DFT results

Formula & Symmetry & Case & Functional & Remark & Result \\
\hline
CuPN2 & I-42d & In substituting for Cu, 25% In & r²SCAN+rVV10 & doubtful & theoretical widest gap near the Fermi level 0.507 eV \\
(11-20) AlBa2Pt2 surface & R-3m & 8.7 Å film & r²SCAN & - & surface energy 0.6 J/m² \\
andalusite (Al2O5Si) & - & Bi_Si center, 1 in 4 & rVV10 & doubtful & net spin moment of the cell 0.500 μB; largest spin moment on one atom 0.095 μB \\
AuLiS2 & C2/m & P_S center, 5.56% P & HSE06 & - & theoretical widest gap near the Fermi level 0.251 eV; theoretical gap between filled and empty levels 0.251 eV; net spin moment of the cell 0.998 μB; largest spin moment on one atom 0.315 μB \\
IrRuSnTi & I-4m2 & neutral Ir_Ru center, 32-atom cell, from the pure elements & r²SCAN+SOC & - & defect formation energy -0.1 eV \\
Ir3La7 & P63mc & neutral V_La center (site 3 of 3), 40-atom cell, La-rich & r²SCAN+SOC & doubtful: it includes the strain energy of another functional's geometry & defect formation energy 2.0 eV \\
tetragonal platinum(II) sulfide & - & neutral Pt_i center, under +1.5% of biaxial strain in the (001) plane, 32-atom cell, Pt-rich & optB88-vdW & doubtful: it includes the strain energy of another functional's geometry & defect formation energy 3.8 eV \\
Cu2MoSe4 & - & ultrathin sheet & rSCAN & - & electron affinity 4.4 eV \\